Computed values

Formula & Symmetry & Theory & E$_{form}$ [eV per atom] & measured \\
\hline
monoclinic AgMnO$_2$ & C2/m, No. 12 & r2SCAN+U & -1.4 & - \\
MgCd7Te8 & F-43m & r2SCAN+rVV10 & -0.6 & - \\
Rb4RuO5 & C2 & DFT (r2SCAN) & -1.4 & - \\
zircon-type LuAsO$_4$ & - & DFT (r2SCAN) & -2.6 & - \\
rhombohedral Mn$_6$Rh$_6$Ga$_3$Ge & R-3m, No. 166 & DFT (r2SCAN) & -0.5 & - \\
monoclinic CrPSe$_3$ & C2/m, No. 12 & r2SCAN+rVV10 & -0.5 & - \\
cubic Mo$_6$ZnSi & Pm-3, No. 200 & DFT (r2SCAN) & -0.2 & - \\
TiTaAl6 & P4/mmm & DFT (r2SCAN) & -0.4 & - \\
perovskite CaTiO$_3$ & Pnma, No. 62 & DFT (r2SCAN) & -3.4 & formation enthalpy = -1660.6 kJ/mol (298 K) \\
TlSc4Se3 & P63/mmc & DFT (r2SCAN) & -1.4 & - \\
triclinic Zn$_2$V$_4$O$_9$ & P-1, No. 2 & r2SCAN+U & -2.3 & - \\
monoclinic Mn$_2$TiS$_4$ & Cm, No. 8 & DFT (r2SCAN) & -1.2 & - \\
orthorhombic Ba$_2$ZnAs$_2$ & Ibam, No. 72 & r2SCAN+rVV10 & -1.2 & - \\
rhombohedral La$_2$Ni$_3$Ge & R-3m, No. 166 & DFT (r2SCAN) & -0.4 & - \\
Be₂Ir₃Pr & P6/mmm & DFT (r2SCAN) & -0.7 & - \\
triclinic Li$_5$Bi$_2$Fe$_3$O$_{10}$ & P1, No. 1 & r2SCAN+U & -1.7 & - \\